First-principles data

Q: What does HSE06 give for the neutral hydrogen interstitial in tetragonal Sn3Ge5 [P-4m2] (calculated in a cell of 32 atoms)?
A: The average DOS within approximately ±0.4 eV of the Fermi level is 0.108 states/eV per atom.